Calculated properties

When rhombohedral Mo3NbZr2 [R-3m, #166] is calculated with PBEsol, the bulk resistivity at room temperature is 15.6 micro-ohm cm.
When tetragonal Cd4S2SeTe [P4mm, #99] is calculated with LDA, the formation energy from the elements is -0.43 eV/atom.